First-principles data

Compound  Case  Theory  Remark  IR intensity per cell from the dynamic dipole normal to the surface [km/mol]
α-cristobalite SiO2(101) with 4.9 single silanols per nm²  band of the O-H stretch of OH bonded to Si (one mode per cell) at the reacting site after the step O-SiMe3* + BCl3 → O-BCl2* + SiMe3Cl (earlier: SiMe3(NMe2) binds at O-H and loses NMe2 as HNMe2), 1.6 nm² cell  rev-vdW-DF2  not checked against measurements; the product may have lower forms  8.0